Calculated properties

Within rev-vdW-DF2, the (100) facet of ordered Sc<sub>0.6</sub>In<sub>0.4</sub>N (space group #12) (film 9.3 angstroms in thickness) is found to have an ionization potential of 4.0 eV.
Fe substituting for Si in TaSiC2 (space group P63mc) (1 in 8) was studied in PET-OMat-S (machine-learned potential), where its substitution energy E<sub>sub</sub> equals 1.4 eV.
The (11-20) facet of ordered Ge<sub>0.5</sub>Sn<sub>0.5</sub>C (space group #160) (film 3.4 angstroms in thickness) was studied in DFT-PBE, where its avg. NN distance r<sub>NN</sub> equals 1.757 angstrom, its height difference between the highest and lowest nuclei in the film equals 2.407 angstrom and its shortest nearest-neighbor distance equals 1.315 angstrom.
Within PET-OMAD-S (machine-learned potential), neutral Ga on the Al site (GaAl) (4-fold site) in AlGaNAs (space group #156) (32-atom cell, μ<sub>i</sub> = μ<sub>i</sub>(pure element)) is found to have an E<sub>f</sub> of 0.2 eV.
ScNaRbCsF<sub>6</sub> (space group #216) was studied in revPBE, where its mixing enthalpy with respect to Fm-3m Rb<sub>2</sub>NaScF<sub>6</sub> and Fm-3m Cs<sub>2</sub>NaScF<sub>6</sub> equals 2.611 meV/atom.
The (001) facet of clausthalite (lead monoselenide) (film 6.2 angstroms in thickness) was studied in DFT-PBE, where its surface energy γ equals 0.1 J/m².
Within DFT-r2SCAN, a neutral single vacancy (VGe) (site 1 of 2) in R8 germanium (32 atoms/cell) is found to have a mean density of states in a window of roughly ±0.4 eV centred on E<sub>F</sub> of 0.210 states/eV per atom.
Within PBE+U, the (010) facet of chromous fluoride (CrF<sub>2</sub>) (space group #14) (film 11.6 angstroms in thickness) is found to have a maximum spin magnetic moment on a single atom of 3.840 μB.